Computed values

compound, system, method, remark, result
a-SiO₂ (4.1 OH/nm²), "reaction O-H* + MoO2Br2 → O-MoO2Br* + HBr at a full inhibitor layer of acetic acid (bound by AcOH + OH* → C2H3O2* + H2O; 3.4 per nm²), less one molecule per cell,, at a gas pressure of 10 Pa, in a 1.45 nm² simulation cell", transition-state theory on HSE06-D3(BJ)//r2SCAN+rVV10, not checked against measurements; one patch of a glass that a learned potential made; the slab has a lower form; with estimated vibrations, "Arrhenius activation energy E_a with the adsorbed state as initial state, T = 400 °C 0.94 eV; log10 of the forward rate constant from the adsorbed state (s⁻¹) at 400 °C 6.2; log10(k_−1/s⁻¹) for the reverse step at 400 °C 9.3; Arrhenius activation energy for desorption of the gaseous product at 400 °C 0.29 eV; log10 of the desorption rate constant of the gaseous product in s⁻¹ at 400 °C 12.5; log10 of the probability of reaction per gas-surface collision at 400 °C -4.7"
a-Al₂O₃ (7.2 OH/nm²), "reaction O-H* + HfCl4 → O-HfCl3* + HCl at a full inhibitor layer of bis(dimethylamino)dimethylsilane (bound by SiMe2(NMe2)2 + H* → SiC4H12N* + C2H7N; 1.8 per nm²), at a gas pressure of 10 Pa, in a 1.11 nm² simulation cell", transition-state theory on optB88-vdW//r2SCAN+rVV10, "not checked against measurements; a lower path may exist; from a constrained structure, not a true saddle; one patch of a glass that a learned potential made; the slab has a lower form; the top may be a constrained point on the way into the layer; with estimated vibrations", "Arrhenius activation energy E_a with the adsorbed state as initial state, T = 250 °C 0.90 eV; log10 of the forward rate constant from the adsorbed state (s⁻¹) at 250 °C 5.6; log10 of the probability of reaction per gas-surface collision at 250 °C -2.0"
bare ruthenium(0001), "reaction Ru(dmpd)2 → C14H21Ru* + H* (by C-H scission; Ru(dmpd)2 = bis(2,4-dimethylpentadienyl)ruthenium) at a full inhibitor layer of aniline (bound by aniline → C6H6N* + ½ H2; 1.9 per nm²), at a gas pressure of 10 Pa, in a 1.57 nm² simulation cell", transition-state theory on rev-vdW-DF2//r2SCAN+rVV10, not checked against measurements; with estimated vibrations, "Arrhenius activation energy E_a with the adsorbed state as initial state, T = 250 °C 0.84 eV; log10 of the forward rate constant from the adsorbed state (s⁻¹) at 250 °C 4.2; log10(k_−1/s⁻¹) for the reverse step at 250 °C 4.6; log10 of the probability of reaction per gas-surface collision at 250 °C -7.0"
a-Si₃N₄ with 4.3 NH₂/nm² and 4.3 NH/nm², "reaction N-H* + Ti(NMe2)4 → N-Ti(NMe2)3* + HNMe2 (Ti(NMe2)4 = tetrakis(dimethylamido)titanium), at a gas pressure of 10 Pa, in a 1.16 nm² simulation cell", transition-state theory on HSE06-D3(BJ)//r2SCAN+rVV10, r2SCAN+rVV10 missed its lab check on sticking probabilities; its edge-sharing tetrahedra may be unusually reactive; one patch of a glass that a learned potential made; the slab has a lower form, "Arrhenius activation energy E_a with the adsorbed state as initial state, T = 250 °C 0.47 eV; log10 of the forward rate constant from the adsorbed state (s⁻¹) at 250 °C 5.8; log10(k_−1/s⁻¹) for the reverse step at 250 °C 10.1; log10 of the probability of reaction per gas-surface collision at 250 °C -3.5"
bare (100) face of TiN, "reaction RuCp2 → C10H9Ru* + H* (by C-H scission, on the surface's metal atoms; RuCp2 = bis(cyclopentadienyl)ruthenium) at a full inhibitor layer of pyridine (bound by pyridine → C5H4N* + ½ H2; 4.5 per nm²), less one molecule per cell,, at a gas pressure of 10 Pa, in a 1.78 nm² simulation cell", transition-state theory on r2SCAN+rVV10, "not checked against measurements; a higher saddle may lie on the way; from a constrained structure, not a true saddle; other bonds change too; the inhibitors move aside, over an unknown barrier; with estimated vibrations", "Arrhenius activation energy E_a with the adsorbed state as initial state, T = 250 °C 3.15 eV; log10 of the first-order pre-exponential factor for reaction of the adsorbed species in s⁻¹ at 250 °C 12.8; log10 of the forward rate constant from the adsorbed state (s⁻¹) at 250 °C -17.6; log10(k_−1/s⁻¹) for the reverse step at 250 °C -2.0; log10 of the probability of reaction per gas-surface collision at 250 °C -29.2"
a-HfO₂ (6.7 OH/nm²), "reaction O-H* + MoO2Cl2 → O-MoO2Cl* + HCl at a full inhibitor layer of acetylacetone (enol) (bound by Hacac + OH* → C5H7O2* + H2O; 3.3 per nm²), less one molecule per cell,, at a gas pressure of 10 Pa, in a 1.19 nm² simulation cell", transition-state theory on HSE06-D3(BJ)//r2SCAN+rVV10, "not checked against measurements; from a constrained structure, not a true saddle; one patch of a glass that a learned potential made; the products lie above the transition state; with estimated vibrations", "Arrhenius activation energy E_a with the adsorbed state as initial state, T = 400 °C 0.34 eV; log10 of the forward rate constant from the adsorbed state (s⁻¹) at 400 °C 10.6; log10 of the probability of reaction per gas-surface collision at 400 °C 0.0"